{"formula": "Sn₃Ge₂SiN₈", "sg": "#160", "case": "O replacing N (ON) (site 1 of 4), 1-in-32 replacement", "xc": "DFT-r2SCAN", "substitution energy [eV]": -1.8}